Simulation summary

A-type Dy2O3 by HSE (remark: 4f levels left out) => computed band gap Eg 5.8 eV; vs measured: Dy2O3 (Ia-3): band gap = 4.9 eV
CsMg4P3 (#123) by HSE => computed band gap Eg 2.0 eV